First-principles data

TASK gives C-for-O substitution with extra F near the interface of a-SiO₂ capping a-InGaZnO₄ (model 2) (at a depth of 3.7 Å in amorphous InGaZnO₄ from interface 1) (remark: one site in one model; the glass itself may hold the carrier; includes a wider rearrangement of the stack; an unsure charge correction; the same calculation in HSE06 missed its lab check) an E(+5/+3) − E_V, with E_V of amorphous InGaZnO₄ of 1.91 eV and an E(+3/+1) − E_V, with E_V of amorphous InGaZnO₄ of 2.37 eV.
HISS gives near-interface N_O in an a-Al₂O₃/a-InGaZnO₄ stack (6.6 Å deep in the a-InGaZnO₄ layer measured from interface 2, bonded to 2 Ga, 1 In and 1 Zn) (remark: one site in one model; a metastable level in HSE06; the glass itself may hold the carrier; includes a wider rearrangement of the stack; not converged with the cell's size; an unsure charge correction; the same calculation in HSE06 missed its lab check) an E(+5/+4) − E_V, with E_V of amorphous InGaZnO₄ of 2.90 eV and an E(+4/+3) − E_V, with E_V of amorphous InGaZnO₄ of 3.24 eV.